adsorbate-free Ru (0001) facet, surface Ru atom (bonded to 9 Ru, and to N of the adsorbate; 0.1 Å above the adsorbate-free surface's top heavy atom; one of 2 alike) beside the adsorbed product of the step Hf(NMe2)4 → Hf(NMe2)3* + NMe2*, at a coverage of 0.99/nm²; PBEsol ΔSCF on r2SCAN+rVV10 geometries (remark: its lab check passed, but had no case like this; the product may have lower forms); Ru 3d5/2 binding energy (referenced to the Fermi level, calibrated to one measured line): 279.79 eV; binding energy offset of the ruthenium 3d5/2 photoemission peak from the substrate's own peak: -0.20 eV